Compound	System	Theory	Remark	0 K emission peak width (FWHM) for capture of a CBM electron by the +1 charge state [eV]
hexagonal gallium mononitride	S-on-N substitution adjacent to interstitial H, net spin 1 μB at charge +1 and 0 μB at charge 0, in a metastable form at charge +1	hybrid DFT (HSE06)	one charge is never the lowest (negative U); the pair isn't bound at some charges; such values missed their lab check	0.57